Simulation summary

formula, space group, system, functional, result
In5CdPd2, Amm2, at 1 GPa, r2SCAN meta-GGA, longest distance from Cd to its first shell of neighbours 2.875 Å; change in volume -1.604 %
AlCdAgTe3, Cm, -0.8% biaxial strain parallel to (001), HSE06 hybrid DFT, longest distance from Cd to its first shell of neighbours 2.879 Å; strain normal to the (001) plane 0.863 %
CdAg2SiS2Se2, C2, +1.6% axial strain in the [010] direction, HSE06 hybrid DFT, longest distance from Cd to its first shell of neighbours 2.680 Å; mean transverse strain -0.643 %
ZnHg3Cd2S6, Cm, at 8 GPa, r2SCAN meta-GGA, longest distance from Cd to its first shell of neighbours 2.487 Å; change in volume -10.95 %